According to BEEF-vdW on rev-vdW-DF2 geometries, an ordered monolayer of the phosphonic acid C12H27O3P (R-PO(OH)2 → RPO3* + H2, R = dodecyl) on pristine (111) facet of Al (remark: not checked against measurements; a thicker slab binds a little more weakly; a small difference, which magnifies errors) has an energy change per molecule added on taking the packing density from 3.63 to 4.15 per nm² (negative if energy is released) of -3.3 eV.
At the rev-vdW-DF2 level, an ordered monolayer of the thiol C11H24OS (R-SH → RS* + H*, R = 11-hydroxyundecyl, H* on a surface anion) on bare rutile TiO2(110) (remark: not checked against measurements; sensitive to the slab's thickness; a small difference, which magnifies errors; at one density or more, protons moved, so the layer isn't quite the equation's product) shows an energy change per molecule added on taking the packing density from 2.61 to 3.49 per nm² (negative if energy is released) of -1.9 eV.
At the r2SCAN+rVV10 on rev-vdW-DF2 geometries level, an ordered monolayer of the thiol C4H10S (R-SH → RS* + ½ H2, R = butyl) on bare Re(0001) (remark: not checked against measurements; a small difference, which magnifies errors) shows an energy change per molecule added on taking the packing density from 3.81 to 4.36 per nm² (negative if energy is released) of -2.4 eV and an energy change per molecule added on taking the packing density from 4.36 to 5.08 per nm² (negative if energy is released) of -1.6 eV.
At the r2SCAN+rVV10 on rev-vdW-DF2 geometries level, an ordered monolayer of the phosphonic acid C10H6F17O3P (R-PO(OH)2 → RPO3H* + H*, R = 1H,1H,2H,2H-perfluorodecyl, H* on a surface anion) on clean hexagonal La$_{2}$O$_{3}$(0001) slab (remark: not checked against measurements; a small difference, which magnifies errors; at one density or more, protons moved, so the layer isn't quite the equation's product; at one density or more, includes a rearrangement of the surface) shows an energy change per molecule added on taking the packing density from 2.49 to 2.99 per nm² (negative if energy is released) of -5.2 eV and an energy change per molecule added on taking the packing density from 2.99 to 3.74 per nm² (negative if energy is released) of -4.0 eV.
At the rev-vdW-DF2 level, an ordered monolayer of the thiol C7H8S (R-SH → RS* + ½ H2, R = benzyl) on pristine NiAl(110) (remark: not checked against measurements; a small difference, which magnifies errors) shows an energy change per molecule added on taking the packing density from 3.46 to 4.33 per nm² (negative if energy is released) of -1.6 eV.
At the rev-vdW-DF2 level, an ordered monolayer of the alkyne C10H18 (Ge-H* + R-C≡CH → Ge-CH=CHR*, R = octyl) on Ge(111) with a full monolayer of atomic H in atop positions (remark: not checked against measurements; a small difference, which magnifies errors) shows an energy change per molecule added on taking the packing density from 3.61 to 4.81 per nm² (negative if energy is released) of -2.8 eV.
According to BEEF-vdW on rev-vdW-DF2 geometries, an ordered monolayer of the thiol C6H6S (R-SH → RS* + H*, R = phenyl, H* on a surface anion) on pristine AlN(10-10) (remark: not checked against measurements; a small difference, which magnifies errors) has an energy change per molecule added on taking the packing density from 2.59 to 3.24 per nm² (negative if energy is released) of -3.2 eV and an energy change per molecule added on taking the packing density from 3.24 to 4.32 per nm² (negative if energy is released) of -2.3 eV.
According to optB88-vdW on rev-vdW-DF2 geometries, an ordered monolayer of the amine C18H39N (R-NH2 → RNH2*, R = octadecyl) on pristine RuAl(110) (remark: not checked against measurements; r2SCAN+rVV10's magnetism here may be an artefact; a small difference, which magnifies errors) has an energy change per molecule added on taking the packing density from 3.19 to 3.99 per nm² (negative if energy is released) of -2.7 eV and an energy change per molecule added on taking the packing density from 3.99 to 5.32 per nm² (negative if energy is released) of -2.6 eV.
According to optB88-vdW on rev-vdW-DF2 geometries, an ordered monolayer of the phosphonic acid C6H6F9O3P (R-PO(OH)2 → RPO3H* + H*, R = 1H,1H,2H,2H-perfluorohexyl, H* on a surface anion) on bare m-HfO$_{2}$(001) surface (remark: not checked against measurements; the surface may rebuild to a lower form; a small difference, which magnifies errors; at one density or more, protons moved, so the layer isn't quite the equation's product; at one density or more, includes a rearrangement of the surface) has an energy change per molecule added on taking the packing density from 1.90 to 2.53 per nm² (negative if energy is released) of -3.1 eV and an energy change per molecule added on taking the packing density from 2.53 to 3.79 per nm² (negative if energy is released) of -3.8 eV.
At the BEEF-vdW on rev-vdW-DF2 geometries level, an ordered monolayer of the amine C18H39N (R-NH2 → RNH2*, R = octadecyl) on bare β-Mo$_{2}$N-type tetragonal W$_{2}$N(001) (remark: not checked against measurements; the uncoated surface has a lower, rebuilt form; a small difference, which magnifies errors) shows an energy change per molecule added on taking the packing density from 3.64 to 5.46 per nm² (negative if energy is released) of -1.4 eV.
According to optB88-vdW on rev-vdW-DF2 geometries, an ordered monolayer of the amine C10H6F17N (R-NH2 → RNH2*, R = 1H,1H,2H,2H-perfluorodecyl) on pristine (100) facet of Cu (remark: not checked against measurements; a small difference, which magnifies errors) has an energy change per molecule added on taking the packing density from 2.25 to 2.63 per nm² (negative if energy is released) of -2.0 eV and an energy change per molecule added on taking the packing density from 2.63 to 3.16 per nm² (negative if energy is released) of -2.0 eV.
According to rev-vdW-DF2, an ordered monolayer of the carboxylic acid C7H5F9O2 (R-COOH → RCOO* + ½ H2, R = 1H,1H,2H,2H-perfluorohexyl) on pristine (111) facet of Ni (remark: not checked against measurements; a small difference, which magnifies errors) has an energy change per molecule added on taking the packing density from 2.40 to 2.75 per nm² (negative if energy is released) of -0.7 eV and an energy change per molecule added on taking the packing density from 2.75 to 3.21 per nm² (negative if energy is released) of -1.5 eV.
According to BEEF-vdW on rev-vdW-DF2 geometries, an ordered monolayer of the carboxylic acid C19H38O2 (R-COOH → RCOO* + H*, R = octadecyl, H* on a surface anion) on bare rutile SnO2(110) (remark: not checked against measurements; sensitive to the slab's thickness; a small difference, which magnifies errors; at one density or more, not every molecule is bonded to the surface; at one density or more, protons moved, so the layer isn't quite the equation's product) has an energy change per molecule added on taking the packing density from 3.11 to 4.66 per nm² (negative if energy is released) of -1.6 eV.
At the optB88-vdW on rev-vdW-DF2 geometries level, an ordered monolayer of the sulfonic acid C12H26O3S (R-SO3H → RSO3* + H*, R = dodecyl, H* on a surface anion) on bare α-Al2O3(1-102) (remark: not checked against measurements; a small difference, which magnifies errors) shows an energy change per molecule added on taking the packing density from 2.74 to 4.11 per nm² (negative if energy is released) of -5.0 eV.
According to r2SCAN+rVV10 on rev-vdW-DF2 geometries, an ordered monolayer of the phosphonic acid C12H27O3P (R-PO(OH)2 → RPO3H* + H*, R = dodecyl, H* on a surface anion) on pristine RuO$_{2}$(110) (remark: not checked against measurements; r2SCAN+rVV10's magnetism here may be an artefact; a small difference, which magnifies errors; at one density or more, not every molecule is bonded to the surface; at one density or more, protons moved, so the layer isn't quite the equation's product; at one density or more, without spin, though the layer may be magnetic; at one density or more, a proton has passed between the heads, so the equation gives their average form) has an energy change per molecule added on taking the packing density from 3.40 to 5.10 per nm² (negative if energy is released) of -2.2 eV.
At the BEEF-vdW on rev-vdW-DF2 geometries level, an ordered monolayer of the thiol C6H5F9S (R-SH → RS* + H*, R = 1H,1H,2H,2H-perfluorohexyl, H* on a surface anion) on pristine (10-10) surface of wurtzite ZnO (remark: not checked against measurements; a small difference, which magnifies errors) shows an energy change per molecule added on taking the packing density from 1.99 to 2.39 per nm² (negative if energy is released) of -2.0 eV and an energy change per molecule added on taking the packing density from 2.39 to 2.98 per nm² (negative if energy is released) of -2.2 eV.
According to r2SCAN+rVV10 on rev-vdW-DF2 geometries, an ordered monolayer of the thiol C18H38S (R-SH → RS* + H*, R = octadecyl, H* on a surface anion) on pristine MgO(100) (remark: not checked against measurements; a small difference, which magnifies errors; at one density or more, protons moved, so the layer isn't quite the equation's product) has an energy change per molecule added on taking the packing density from 3.25 to 3.79 per nm² (negative if energy is released) of -1.4 eV and an energy change per molecule added on taking the packing density from 3.79 to 4.55 per nm² (negative if energy is released) of -2.8 eV.
According to BEEF-vdW on rev-vdW-DF2 geometries, an ordered monolayer of the carboxylic acid C12H22O2 (R-COOH → RCOO* + ½ H2, R = undec-10-enyl) on bare Au(111) (remark: not checked against measurements; without the herringbone reconstruction; a small difference, which magnifies errors) has an energy change per molecule added on taking the packing density from 3.92 to 4.58 per nm² (negative if energy is released) of 0.3 eV and an energy change per molecule added on taking the packing density from 4.58 to 5.49 per nm² (negative if energy is released) of 1.3 eV.
According to BEEF-vdW on rev-vdW-DF2 geometries, an ordered monolayer of the phosphonic acid C6H7O3P (R-PO(OH)2 → RPO3H* + ½ H2, R = phenyl) on bare Pt(111) (remark: not checked against measurements; a small difference, which magnifies errors; at one density or more, includes a rearrangement of the surface) has an energy change per molecule added on taking the packing density from 4.28 to 5.00 per nm² (negative if energy is released) of 0.3 eV.
At the r2SCAN+rVV10 on rev-vdW-DF2 geometries level, an ordered monolayer of the thiol C12H26S (R-SH → RS* + H*, R = dodecyl, H* on a surface anion) on bare tetragonal SrTiO3(001), SrO-ended (remark: not checked against measurements; a small difference, which magnifies errors; at one density or more, protons moved, so the layer isn't quite the equation's product) shows an energy change per molecule added on taking the packing density from 3.30 to 4.95 per nm² (negative if energy is released) of -1.9 eV.
At the optB88-vdW on rev-vdW-DF2 geometries level, an ordered monolayer of the amine C4H11N (R-NH2 → RNH2*, R = butyl) on bare (0001) surface of θ-TaN ending in an Ta layer (remark: not checked against measurements; the uncoated surface has a lower, rebuilt form; a small difference, which magnifies errors) shows an energy change per molecule added on taking the packing density from 3.84 to 4.48 per nm² (negative if energy is released) of -1.4 eV and an energy change per molecule added on taking the packing density from 4.48 to 5.38 per nm² (negative if energy is released) of -1.0 eV.